Task: estimate the rSCAN result for SrMg2Au2Si2 [R-3m] (remark: doubtful: it includes the strain energy of another functional's geometry).
Answer: formation energy -0.5 eV per atom

Q: What does PBEsol give for Ir2PuSi2 [P4/nmm] (ε_[110] = +0.75%, uniaxial) (remark: not the ground state)?
A: The lattice constant a is 4.099 Å, the lattice constant c is 9.815 Å, the density is 13.79 g/cm³, the mean distance to the nearest neighbour is 2.531 Å, the shortest distance from Si to its first shell of neighbours is 2.366 Å and the longest distance from Si to its first shell of neighbours is 2.416 Å.

Q: What does HSE06 give for Al3Co2Nb3 [P-62m]?
A: The formation energy is -0.3 eV per atom.

Q: What does LDA give for AgF6Ru [R-3] (ε_[0001] = +2.4%, uniaxial)?
A: The magnetic moment is 0.4 μB per atom.